First-principles data

Formula, Space group, Theory, Calculated band gap [eV]
TlRb3Cs2Br6, #12, HSE06 hybrid DFT, 4.77
K4OIBr, #107, HSE06 hybrid DFT, 2.37